Computed values

When the P-3m1 SrMg2Sb2(0001)/F-43m GaAs(110) interface, coincidence cell 3 is calculated with r2SCAN+rVV10, the work of separation is 0.692 J m-2, the minimum interfacial distance is 2.54 Å and the interface dipole barrier is -1.24 eV.
We ran r2SCAN+rVV10 on P-6m2 WN(0001) on P63/mmc MoS2(0001), fit 2 (remark: this method failed a lab check: work of separation) and found that its work of separation is 1.69 J m-2.
When the Pbam Y4C5(110)/I-42m Cu2HgSiTe4(110) interface is calculated with r2SCAN+rVV10 (remark: this method failed a lab check: work of separation), the work of separation is 1.36 J m-2.
When P4/nmm BaZrN2(001) on P63/mmc MoTe2(0001) is calculated with r2SCAN+rVV10, the work of separation is 0.479 J m-2, the minimum interfacial distance is 3.65 Å and the interface dipole barrier is -1.68 eV.
We ran r2SCAN+rVV10 on the C2/m CuAl(001)/Fm-3m NiO(100) interface (remark: this method failed a lab check: work of separation) and found that its work of separation is 2.47 J m-2.
We ran r2SCAN+rVV10 on the Pnma TiB(001)/P-4m2 CdZnTe2(112) [zincblende (110)] interface (remark: this method failed a lab check: work of separation) and found that its work of separation is 1.93 J m-2.
When I4/mmm Tb2O2Te(103) on F-43m GaAs(110) is calculated with r2SCAN+rVV10, the work of separation is 0.626 J m-2, the minimum interfacial distance is 2.01 Å and the interface dipole barrier is -0.776 eV.
We ran r2SCAN+rVV10 on Pm-3m CsAu(110) on P63/mmc MoTe2(0001), fit 2 and found that its work of separation is 0.380 J m-2, its minimum interfacial distance is 3.47 Å and its interface dipole barrier is -0.867 eV.
When the F-43m BN(110)/F-43m AlP(110) interface is calculated with r2SCAN+rVV10, the work of separation is 0.572 J m-2, the minimum interfacial distance is 1.99 Å and the interface dipole barrier is 0.133 eV.
We ran r2SCAN+rVV10 on the Fm-3m Co2FeAl(110)/Im-3m Ta(110) interface and found that its work of separation is 4.93 J m-2, its minimum interfacial distance is 2.53 Å and its work function of Co2FeAl minus that of Ta is -0.110 eV.
When the Pmmn Ag3Sn(001)/I4/mmm Ca4Sb2O(001) interface is calculated with r2SCAN+rVV10 (remark: this method failed a lab check: work of separation), the work of separation is 1.03 J m-2.
When bilayer FeOCl is calculated with r2SCAN+rVV10, the work of separation is 0.224 J m-2, the interlayer sliding stiffness is 18.5 GPa/nm and the interlayer distance between facing atomic planes is 2.66 Å.